Calculated properties

RPBE gives filled skutterudite CeFe4P12 a bulk modulus B of 151 GPa. Experiment gives it a bulk modulus of 162 GPa (filled skutterudite, high-pressure X-ray diffraction).